Computed values

Compound & Symmetry & System & Theory & Remark & Result \\
\hline
4H-SiC & P6₃mc & B atom occupying a Si lattice site paired with a S atom occupying a C lattice site, 4H polytype, charge 0, spin 1/2, on the hexagonal site of C and the hexagonal site of Si, about Cs symmetry, nucleus: C with 4 Si at 1.84 to 1.89 Å, 1.84 Å from the atom with the most spin & DD-PBE0 on HSE06 geometries & the cell is far too small for this state; sensitive to the k-mesh & net spin within the atom's Voronoi cell 0.017 electrons \\
2H-AlN & - & Zr atom occupying an Al lattice site, charge 0, spin 1/2, about Cs symmetry, nucleus: Zr with 5 N at 2.06 to 2.74 Å, part of the defect and with the most spin & HSE & - & net spin within the atom's Voronoi cell 0.609 electrons; s-projected spin magnetization within the atom's PAW sphere 0.043 electrons; Np↑ − Np↓ in the atom's PAW sphere -0.002 electrons; d contribution to the site's PAW-sphere spin magnetisation 0.423 electrons; f-orbital spin population in the atom's PAW sphere 0.001 electrons \\
monoclinic HfO2 & P21/c & In on Hf's site next to Zr on Hf's site, charge 0, spin 1/2, about C1 symmetry, nucleus: Hf with 7 O at 2.07 to 2.18 Å, 2.07 Å from the atom with the most spin & r2SCAN on HSE06 geometries & - & net spin within the atom's Voronoi cell -0.016 electrons \\
hexagonal La2O3 & P-3m1 & Ge on La's site next to Si on La's site, charge -1, spin 1/2, about C1 symmetry, nucleus: La with 7 O at 2.36 to 2.80 Å, 3.41 Å from the atom with the most spin & DD-PBE0 on HSE06 geometries & this charge is never the stable one & net spin within the atom's Voronoi cell 0.029 electrons \\
rutile SnO2 & P42/mnm & N on O's site next to N on O's site, charge +1, spin 1/2, about C1 symmetry, nucleus: Sn with 4 O at 1.96 to 2.08 Å and 2 N at 2.09 to 2.14 Å, 2.09 Å from the atom with the most spin & PBEsol on HSE06 geometries & this charge is never the stable one & net spin within the atom's Voronoi cell 0.008 electrons \\
diamond cubic Si & Fd-3m & Zn on Si's site next to interstitial Ni, charge -1, spin 1/2, about Cs symmetry, nucleus: Si with 4 Si at 2.33 to 2.36 Å, 4.52 Å from the atom with the most spin, mean of 2 alike & DD-PBE0 on HSE06 geometries & - & net spin within the atom's Voronoi cell 0.024 electrons \\
monoclinic ZrO₂ & - & Pt atom occupying a Zr lattice site, charge -3, spin 1/2, about C1 symmetry, nucleus: Zr with 7 O at 2.08 to 2.31 Å and 1 Pt at 2.79 Å, 2.79 Å from the atom with the most spin & r2SCAN on HSE06 geometries & this charge is never the stable one & net spin within the atom's Voronoi cell 0.006 electrons \\
zinc-blende GaP & F-43m & Sn on P's site, charge 0, spin 1/2, about C1 symmetry, nucleus: P with 4 Ga at 2.35 to 2.37 Å, 3.84 Å from the atom with the most spin & r2SCAN on HSE06 geometries & - & net spin within the atom's Voronoi cell 0.043 electrons \\
zinc-blende SiGe & F-43m & Sn on Ge's site next to interstitial H, an ordered alloy, charge 0, spin 1/2, about C3v symmetry, nucleus: Sn with 4 Si at 2.55 to 2.85 Å, part of the defect and with the most spin & PBEsol on HSE06 geometries & this charge is never the stable one; sensitive to the k-mesh & net spin within the atom's Voronoi cell 0.125 electrons \\
bixbyite Y₂O₃ & - & Hf atom occupying an Y lattice site paired with a H interstitial defect, charge +1, spin 1/2, on the Y site with 6 O at a mean 2.28 Å, about C1 symmetry, nucleus: Hf with 6 O at 2.11 to 2.12 Å, part of the defect, 4.42 Å from the atom with the most spin & DD-PBE0 on HSE06 geometries & this charge is never the stable one & net spin within the atom's Voronoi cell 0.001 electrons \\
ordered Hf₀.₅Zr₀.₅O₂ & Pc & Al atom occupying a Zr lattice site paired with a Ti atom occupying a Hf lattice site, polar orthorhombic phase, Hf and Zr in alternate (001) planes, charge 0, spin 1/2, about C1 symmetry, nucleus: Zr with 7 O at 2.03 to 2.30 Å, 3.69 Å from the atom with the most spin & PBEsol on HSE06 geometries & a lower, rearranged state exists & net spin within the atom's Voronoi cell -0.001 electrons \\
rutile GeO₂ & P4₂/mnm & Hg atom occupying a Ge lattice site, charge +1, spin 1/2, about D2h symmetry, nucleus: Hg with 6 O at 2.00 to 2.08 Å, part of the defect and with the most spin & r2SCAN on HSE06 geometries & - & net spin within the atom's Voronoi cell 0.244 electrons \\
rock-salt MgO & - & Fe atom occupying a Mg lattice site, charge +1, spin 5/2, about Oh symmetry, nucleus: Fe with 6 O at 2.05 Å, part of the defect and with the most spin & PBEsol on HSE06 geometries & - & net spin within the atom's Voronoi cell 4.020 electrons \\
wurtzite GaN & P6₃mc & Cd atom occupying a Ga lattice site paired with a Cd atom occupying a Ga lattice site, charge +1, spin 3/2, about C1 symmetry, nucleus: Cd with 4 N at 2.11 to 2.19 Å, part of the defect, 2.14 Å from the atom with the most spin & DD-PBE0 on HSE06 geometries & - & net spin within the atom's Voronoi cell 0.067 electrons \\